DFT results

formula & space group & system & theory & remark & highest optical phonon frequency at Γ [cm^-1] \\
\hline
Mg4SeTe3 & Pm & - & DFT-PBEsol & without LO-TO splitting & 282 \\
ScGaAl2N4 & Cmmm & +1.5% uniaxial strain along [100] & DFT (r2SCAN) & without LO-TO splitting & 757 \\
Al3Sc2YN6 & P-3m1 & - & PET-OMat-S (machine-learned potential) & without LO-TO splitting & 694 \\
GaRbTe2 & I4/mcm & - & PET-OMAD-S (machine-learned potential) & without LO-TO splitting & 216 \\
GaBP2 & P-4m2 & - & PET-OMat-S (machine-learned potential) & without LO-TO splitting & 661 \\
VCdAg2Te4 & I-42m & under uniaxial strain of -1.5% in the [001] direction, other dimensions fixed & DFT (r2SCAN) & without LO-TO splitting & 267 \\
D022 TaPd3 & I4/mmm & +3.6% uniaxial strain along [100], other dimensions held & DFT (r2SCAN) & without LO-TO splitting & 196 \\
Rb2ZnF6 & Fm-3m & on the lattice of Rb2HgF6 & vdW-DF-cx & without LO-TO splitting & 430 \\
ZnIrHfMg & F-43m & at the lattice parameters of MgTiIrZn & DFT (r2SCAN) & without LO-TO splitting & 326 \\
InAuRb2Br4 & P2/m & - & DFT (r2SCAN) & without LO-TO splitting & 210 \\
ICl3 & P-1 & under 4 GPa pressure & rVV10 & without LO-TO splitting & 332 \\
hcp Hf & P63/mmc & -1% biaxial strain in the (10-10) plane & hybrid DFT (HSE06) & without LO-TO splitting & 98 \\